Calculated properties

Crystal, Space group, experiment, Theory, Remark, Result
Fe₅W, "P6̄2m, #189", -, DFT-r2SCAN, doubtful, density 11.71 g/cm³; mean distance to the nearest neighbour 2.444 Å; lattice constant a 4.367 Å; lattice constant c 3.977 Å; mean distance from the Fe site to its 12 nearest neighbours 2.488 Å
CuMoO₄-III, -, "formation enthalpy = -225 kcal/mol, or -1.63 eV/atom (298 K)", DFT-PBEsol, not the ground state, formation energy -1.49 eV/atom